Task: estimate the r2SCAN result for oxygen vacancy diffusion in gallium oxide (β-phase, 2+ charge state) (remark: not checked against measurements).
Answer: hopping barrier ΔE_mig (single hop, 3rd shortest distance, d = 2.81 Å) 2.00 eV

Task: estimate the HSE06 result for interstitial lithium (Li_i) diffusion in lanthanum oxide (hexagonal, 1+ charge state) (remark: The lowest form's or the saddle's largest moves, in the smaller cell and then in HSE06, add up to over 0.8 Å, so HSE06's value is less sure; this method missed its lab check).
Answer: hopping barrier within the (0 0 1) plane 0.26 eV

Task: estimate the r2SCAN result for Mo migration by the interstitial mechanism in GaN (wurtzite, charge +2, unpaired electrons: 2) (remark: this method missed its lab check).
Answer: hopping barrier within the (0 0 1) plane 1.31 eV

Task: estimate the r2SCAN on a learned potential's paths result for Al migration by the interstitial mechanism in γ-TiAl [P4/mmm] (path: the easiest).
Answer: migration energy ΔEm 0.22 eV

Task: estimate the RPA+ on r2SCAN's orbitals result for interstitial titanium (Ti_i) diffusion in zinc selenide (zinc-blende, 1+ charge state, unpaired electrons: 3) (remark: The search reached its limit of time before it had tried every likely hop, so a lower path is likelier than usual; If the spin changes on the way, to 1 unpaired electrons, the barrier in r2SCAN could be as low as 1.28 eV; this method missed its lab check).
Answer: three-dimensional diffusion barrier 1.47 eV

Q: What does HSE06 give for H migration by the interstitial mechanism in YF3 (orthorhombic, charge -1) (remark: this method missed its lab check)?
A: The three-dimensional diffusion barrier is 0.46 eV.

Q: What does r2SCAN on a learned potential's paths give for zinc vacancy diffusion in cubic Zr3Zn3N (zirconium zinc nitride) [#227] (path: the easiest)?
A: The migration energy ΔEm is 0.78 eV.

Task: estimate the r2SCAN+rVV10 on a learned potential's paths result for interstitial cadmium (Cd_i) diffusion in tetragonal ordered Hg0.5Cd0.5Te [#115] (ion charge: 2, path: the easiest).
Answer: migration energy ΔEm 0.50 eV

Q: What does HSE06 give for interstitial calcium (Ca_i) diffusion in cubic zinc telluride [#216] (zinc-blende, 2+ charge state)?
A: The three-dimensional migration energy is 1.39 eV.

Task: estimate the HSE06 result for interstitial arsenic (As_i) diffusion in magnesium oxide (rock-salt, 3+ charge state) (remark: this method missed its lab check).
Answer: three-dimensional diffusion barrier 1.91 eV

Task: estimate the RPA+ on HSE06's orbitals result for Ar migration by the interstitial mechanism in SiGe (ordered zinc-blende, charge 0).
Answer: three-dimensional diffusion barrier 1.43 eV

Q: What does CCSD(T) embedded in RPA+ give for interstitial helium (He_i) diffusion in disilicon dinitride oxide (orthorhombic, neutral charge state) (remark: this method missed its lab check)?
A: The migration energy along the [0 0 1] direction is 0.24 eV.

Q: What does r2SCAN give for interstitial magnesium (Mg_i) diffusion in alumina (corundum, 2+ charge state) (remark: this method missed its lab check)?
A: The three-dimensional diffusion barrier is 2.67 eV.

Q: What does r2SCAN+rVV10 on a learned potential's paths give for germanium vacancy diffusion in triclinic ordered GeSe0.25S0.75 [#2] (ion charge: 2, path: the easiest)?
A: The migration energy ΔEm is 0.77 eV.

Task: estimate the HSE06 result for potassium vacancy diffusion in potassium sulfide (antifluorite, 1- charge state) (remark: not checked against measurements).
Answer: migration barrier for a nearest-neighbor hop of 3.70 Å 0.28 eV

Task: estimate the HSE06 result for interstitial germanium (Ge_i) diffusion in zinc oxide (wurtzite, 2+ charge state) (remark: In r2SCAN a form with the displaced host atom further from the guest, or the host further rearranged, lies up to 0.3 eV below the lowest compact form; this method missed its lab check).
Answer: hopping barrier within the (0 0 1) plane 0.73 eV

Task: estimate the r2SCAN result for the sulfur–vacancy pair moving on the arsenic sublattice in ordered In0.5Ga0.5As (ordered zinc-blende, 2+ charge state) (remark: The search reached its limit of time before it had tried every likely hop, so a lower path is likelier than usual; The guest and the vacancy have formal charges of one sign, so they may repel, and be kept together only by the definition; this method missed its lab check).
Answer: migration energy along the [0 1 0] direction 2.32 eV

Q: What does HSE06 give for interstitial vanadium diffusion in boron nitride (zinc-blende, 2+ charge state, unpaired electrons: 3) (remark: If the spin changes on the way, to 1 unpaired electrons, the barrier in r2SCAN could be as low as 1.42 eV; If the spin changes on the way, to 1 unpaired electrons, the barrier in HSE06 could be as low as 1.44 eV; this method missed its lab check)?
A: The three-dimensional diffusion barrier is 2.03 eV.

Task: estimate the CCSD(T) embedded in RPA+ result for interstitial lithium (Li_i) diffusion in boron arsenide (zinc-blende, 1+ charge state) (remark: The region's orbitals weren't clearly set apart from the rest in both structures, so the two regions may not be alike; this method missed its lab check).
Answer: three-dimensional diffusion barrier 1.40 eV

Task: estimate the RPA+ on r2SCAN's orbitals result for rubidium vacancy diffusion in rubidium chloride (rock-salt, 1- charge state).
Answer: migration barrier for a nearest-neighbor hop of 4.68 Å 0.69 eV

Q: What does CCSD(T) embedded in RPA+ give for interstitial copper (Cu_i) diffusion in hafnium silicate (zircon-type, 1+ charge state) (remark: this method missed its lab check)?
A: The migration energy along the [0 0 1] direction is 0.06 eV.

Task: estimate the HSE06 result for Ge migration by the interstitial mechanism in C (diamond-cubic, charge 0, unpaired electrons: 2) (remark: If the spin changes on the way, to 0 unpaired electrons, the barrier in r2SCAN could be as low as 7.22 eV, or lower if opposite spins part; If the spin changes on the way, to 0 unpaired electrons, the barrier in HSE06 could be as low as 7.20 eV, or lower if opposite spins part).
Answer: three-dimensional diffusion barrier 7.90 eV

Q: What does r2SCAN on a learned potential's paths give for interstitial germanium (Ge_i) diffusion in orthorhombic Ba3Ge5 (barium germanide) [#63] (path: the easiest)?
A: The migration energy ΔEm is 0.75 eV.

Task: estimate the HSE06 result for Mn migration by the interstitial mechanism in HfO2 [Pca21] (polar orthorhombic, charge 0, unpaired electrons: 1) (remark: If the spin changes on the way, to 3 unpaired electrons, the barrier in r2SCAN could be as low as 1.61 eV; If the spin changes on the way, to 3 unpaired electrons, the barrier in HSE06 could be as low as 1.47 eV).
Answer: migration energy along [0 0 1] 2.28 eV

Task: estimate the HSE06 result for interstitial tantalum (Ta_i) diffusion in tetragonal zirconium silicate [#141] (zircon-type, 2+ charge state, unpaired electrons: 1).
Answer: migration energy along [0 0 1] 0.35 eV

Task: estimate the HSE06 result for interstitial molybdenum (Mo_i) diffusion in aluminum nitride (wurtzite, 2+ charge state, unpaired electrons: 2) (remark: this method missed its lab check).
Answer: hopping barrier within the (0 0 1) plane 2.30 eV

Task: estimate the r2SCAN on a learned potential's paths result for oxygen vacancy diffusion in monoclinic bismuth oxide (ion charge: -2, path: the easiest).
Answer: migration energy ΔEm 0.86 eV

Q: What does r2SCAN+rVV10 on a learned potential's paths give for interstitial indium (In_i) diffusion in orthorhombic InSbS3 [#62] (ion charge: 3, path: the easiest)?
A: The migration energy ΔEm is 0.40 eV.

Task: estimate the r2SCAN on a learned potential's paths result for iron vacancy diffusion in bcc iron (path: the easiest).
Answer: migration energy ΔEm 0.60 eV

Task: estimate the HSE06 result for Ge migration by the interstitial mechanism in CdTe [F-43m] (zinc-blende, charge +2).
Answer: three-dimensional migration energy 0.98 eV

Q: What does r2SCAN give for interstitial cobalt (Co_i) diffusion in tetragonal germanium dioxide [#136] (rutile, 3+ charge state) (remark: At the highest saddle the closed shell isn't the lowest electronic state; If the spin changes on the way, to 4 unpaired electrons, the barrier in r2SCAN in the smaller cell could be as low as 1.75 eV; If the spin changes on the way, to 2 unpaired electrons, the barrier in r2SCAN could be as low as 1.59 eV; If the spin changes on the way, to 2 unpaired electrons, the barrier in HSE06 could be as low as 1.46 eV)?
A: The migration energy along [1 -1 0] is 3.00 eV and the upper-bound estimate of the three-dimensional migration energy barrier is 3.09 eV.

Task: estimate the HSE06 on a learned potential's paths result for fluorine vacancy diffusion in monoclinic iron fluorosulfate [#15] (ion charge: -1, path: the easiest).
Answer: migration energy ΔEm 2.80 eV